First-principles data

compound, case, functional, remark, maximum stable charge state [e], lowest stable net charge [e]
baddeleyite-type HfO₂, Arᵢ, r2SCAN with HSE06 band edges, the carriers may be the host's own; a lower state may be missing, 2, -1